Formula & System & Functional & Remark & Vertical ionization energy [eV] & Adiabatic ionisation potential (AIP) for forming the rearranged cation [eV] & Adiabatic electron affinity including structural rearrangement of the anion [eV] & VDE of the rearranged anion [eV] \\
\hline
gaseous Nb(O)HEt2 & name: diethylhydridooxoniobium & ωB97M-V//ωB97X-D3(BJ) & not checked against measurements & 8.94 & 7.06 & 0.83 & 1.27 \\